Computed values

## cubic HfInNiPt(110) surface (space group F-43m, #216), film thickness 6.8 Å
HSE06 results
remark: doubtful: it includes the strain energy of another functional's geometry
surface energy: 1.52 J/m2

## cubic Mo7Nb9 (space group Pm-3m, #221), hafnium incorporated on the molybdenum sublattice (HfMo) (site 2 of 3), 1 of 14 replaced
r2SCAN results
density of states within about 0.4 eV of the Fermi level: 0.830 states/eV per atom

## hexagonal CuLa3Se7Sn (space group P63, #173), bromine incorporated on the selenium sublattice (BrSe) (site 1 of 3), 1 of 14 replaced
HSE06 results
remark: doubtful: the run may have ended in a false, metastable or unconverged electronic or spin state
calculated widest gap near the Fermi level: 0.877 eV
calculated gap between filled and empty levels: 0.000 eV
net spin moment of the cell: 0.250 μB
largest spin moment on one atom: 0.063 μB

## hexagonal S3SbSc4 (space group P63/mmc, #194), arsenic incorporated on the antimony sublattice (AsSb), 1 of 6 replaced
PBEsol results
substitution energy: -0.67 eV

## trigonal NTaW(11-20) surface (space group P3m1, #156), film thickness 4.6 Å
PBEsol results
density of states within about 0.2 eV of the Fermi level: 0.920 states/eV per atom

## hexagonal FrLuS2(11-20) surface (space group P63/mmc, #194), film thickness 7.9 Å
HSE12 results
calculated band gap: 3.44 eV

## tetragonal Bi2Hf2PdRu(010) surface (space group I-42d, #122), film thickness 4.5 Å
HSE06 results
calculated band gap: 0.57 eV

## CaIn2Bi2 (space group P63/mmc)
PBEsol results
formation energy: -0.30 eV/atom

## orthorhombic CoFe4Mn2Ni2Pd3 (space group Pmm2, #25)
HSE06 results
remark: doubtful: it includes the strain energy of another functional's geometry
energy of mixing from Mn2Fe4CoNi5 and Mn2Fe4CoPd5 in the Pmm2 structure: -66.55 meV/atom

## tetragonal Cd2La2O2PSb (space group P4mm, #99), neutral antisite cadmium on the antimony sublattice (CdSb), relative to the pure elements, supercell of 32 atoms
PET-OMat-S (machine-learned potential) results
formation energy: 1.39 eV

## chromium selenide bromide, sulfur incorporated on the selenium sublattice (SSe) in a sheet, 1 of 12 replaced
r2SCAN results
net spin moment of the cell: 36 μB
largest spin moment on one atom: 3.036 μB

## tetragonal dizirconium silicide(001) surface (space group I4/mmm, #139), film thickness 7.6 Å
HSE06 results
calculated band gap: 0.00 eV
experimental value: bulk Zr2Si (tetragonal, I4/mcm): band gap 0 eV (metallic, no gap)

## orthorhombic CrRu3(100) surface (space group Imm2, #44), film thickness 6.7 Å
r²SCAN+rVV10 results
remark: doubtful
spin polarisation near the Fermi level: 30.72 %
largest spin moment on one atom: 3.539 μB

## rhombohedral Ni3Ta(0001) surface (space group R-3m, #166), film thickness 19.2 Å
optB88-vdW results
work function: 4.69 eV

## SrMg2Rh2 (space group I4/mmm), Li substituting for Mg, 1 in 10
r2SCAN results
density of states within about 0.4 eV of the Fermi level: 0.589 states/eV per atom

## tetragonal AlCo2U2(100) surface (space group P4/mbm, #127), film thickness 3.5 Å
PBEsol results
work function: 3.49 eV

## rhombohedral AlAs2B4P3 (space group R3m, #160), antimony incorporated on the phosphorus sublattice (SbP) (site 1 of 3), 1 of 12 replaced
LDA results
remark: doubtful: it includes the strain energy of another functional's geometry
substitution energy: 1.70 eV

## CrAlF6 (space group R-3)
PBEsol+U results
largest spin moment on one atom: 2.940 μB

## rhombohedral As2CdNa4(11-20) surface (space group R-3m, #166), film thickness 10.2 Å
PBEsol results
electron affinity: 3.13 eV

## tetragonal Ba2N2Zn (space group I4/mmm, #139), neutral lithium interstitial (Li_i), relative to the pure elements, supercell of 25 atoms
r2SCAN results
formation energy: 0.77 eV

## C15 Co2Yb, neutral antisite cobalt on the ytterbium sublattice (CoYb), calculated in a cell of 24 atoms
PBEsol results
spin polarisation near the Fermi level: -63.26 %
largest spin moment on one atom: 1.814 μB

## monoclinic Lu4O3STe3 (space group C2, #5)
r2SCAN results
remark: doubtful: the cell and its end members may not have kept one structure
energy of mixing from Lu4Te3S4 and Lu4Te3O4 in the C2/m structure: 60.19 meV/atom

## orthorhombic CTi3(010) surface (space group Immm, #71), film thickness 12.5 Å
PET-OMat-S (machine-learned potential) results
surface energy: 1.71 J/m2

## Sc3PdO (space group Cmcm)
SevenNet-l3i5 (machine-learned potential) results
shear modulus (Hill average): 34.55 GPa
Young's modulus (Hill average): 94.54 GPa
Poisson's ratio (Hill average): 0.368
longitudinal speed of sound in a polycrystal: 5.747 km/s
transverse speed of sound in a polycrystal: 2.626 km/s
elastic Debye temperature: 342.3 K

## Mg3TiCoRh3 (space group I212121)
r2SCAN results
calculated band gap: 0.00 eV

## monoclinic SSc2SeTe (space group Cm, #8)
r²SCAN+rVV10 results
formation energy: -1.82 eV/atom

## orthorhombic ordered AgCl0.5Br0.5(010) surface (space group Fmm2, #42), film thickness 11.8 Å
LAK results
electron affinity: 4.15 eV

## Sc5Pb3 (space group P63/mcm), Bi substituting for Pb, 1 in 12
r2SCAN results
substitution energy: -0.25 eV

## monoclinic CCrNa3O7Si (space group P21/m, #11)
BEEF-vdW results
remark: doubtful: it includes the strain energy of another functional's geometry
formation energy: -2.10 eV/atom

## IrCo3Te8 (space group C2/m), sheet, 2 layers
MS-PBEl results
density of states within about 0.2 eV of the Fermi level: 0.423 states/eV per atom

## tetragonal magnesium germanium nitride(110) surface (space group I-42d, #122), film thickness 6.6 Å
rMS-RPBEl results
remark: doubtful: it includes the strain energy of another functional's geometry
surface energy: 1.66 J/m2

## Ba4As2O (space group I4mm), (100) surface, 10.1 Å film
MACE-MPA-0 (machine-learned potential) results
surface energy: 0.35 J/m2